DFT results

Ti3TaPt2Al6 [Imm2], neutral Ti vacancy (next to 10 Al and 2 Ti), 24-atom cell by PBEsol (remark: doubtful: the average over energy may be far from the value at the Fermi level itself, and can even change the other way) => density of states within about 0.4 eV of the Fermi energy 0.689 states/eV per atom
CaIrAu [Imma] by r2SCAN => density of states within about 0.4 eV of the Fermi energy 0.619 states/eV per atom, G$_{VRH}$ 49.90 GPa, Hill Young's modulus E$_H$ 132.8 GPa, Hill-averaged Poisson ratio 0.331, v$_L$ (polycrystal) 4.004 km/s, S-wave velocity of the polycrystalline material 2.012 km/s
ordered HfSSe$_{0.5}$Te$_{0.5}$ [P1], neutral $\mathrm{Li_{i}}$ center, supercell size: 24 atoms by HSE12 => density of states within about 0.4 eV of the Fermi energy 0.206 states/eV per atom
CrTiHfN$_3$ [P3m1], neutral $\mathrm{V_{Ti}}$ center, supercell size: 24 atoms by vdW-DF2 (remark: not the ground state) => density of states within about 0.4 eV of the Fermi energy 0.266 states/eV per atom, spin polarization around the Fermi energy -9.46 %, cell spin magnetic moment 10.22 μB, highest spin magnetic moment among all atomic sites 2.553 μB
Nb$_3$W$_3$Mo$_2$ [Immm] by PBEsol => density of states within about 0.4 eV of the Fermi energy 0.508 states/eV per atom
CaPd6As4 [P-6m2] by r2SCAN+D3(BJ) => density of states within about 0.4 eV of the Fermi energy 0.504 states/eV per atom
Sc$_2$Rh$_3$Ga [P-3m1], neutral $\mathrm{V_{Rh}}$ center (next to 3 Ga and 5 Sc), supercell size: 36 atoms by r2SCAN => density of states within about 0.4 eV of the Fermi energy 0.332 states/eV per atom
TiMoSiGe [Pmm2] by LDA => density of states within about 0.4 eV of the Fermi energy 0.658 states/eV per atom
LaRhGa$_4$SiGe [P4mm] by PBEsol => density of states within about 0.4 eV of the Fermi energy 0.342 states/eV per atom, G$_{VRH}$ 35.50 GPa, Hill Young's modulus E$_H$ 95.06 GPa, maximum phonon frequency at Γ (simulation cell) 376.1 cm⁻¹, ΔH$_{mix}$ relative to LaRhGa$_4$Si$_2$ (P4/mmm) and LaRhGa$_4$Ge$_2$ (P4/mmm) -0.105 meV/atom, Hill-averaged Poisson ratio 0.339
V$_3$W$_5$ [P4/mmm], neutral vanadium-on-W antisite (next to 5 V and 9 W), supercell size: 32 atoms by optPBE-vdW => density of states within about 0.4 eV of the Fermi energy 0.682 states/eV per atom
Zr$_4$NiGa [I422] by HSE06 => density of states within about 0.4 eV of the Fermi energy 0.808 states/eV per atom
Sc$_3$Bi$_2$Se [C2/m] by GAM => density of states within about 0.4 eV of the Fermi energy 0.472 states/eV per atom
Mg$_2$LaInSi [I4mm], $\mathrm{Zn_{Mg}}$ center, 1 in every 10 substituted by r2SCAN => density of states within about 0.4 eV of the Fermi energy 0.450 states/eV per atom
Sc2Co3Al [R-3m] by r2SCAN => density of states within about 0.4 eV of the Fermi energy 1.165 states/eV per atom
Ba$_2$Sr$_6$Au [Fm-3m] by HSE06 => density of states within about 0.4 eV of the Fermi energy 0.968 states/eV per atom
SrZrPI [R3m], $\mathrm{Na_{Sr}}$ center, 1 in every 7 substituted by OFR2 (remark: doubtful: the average over energy may be far from the value at the Fermi level itself, and can even change the other way) => density of states within about 0.4 eV of the Fermi energy 0.536 states/eV per atom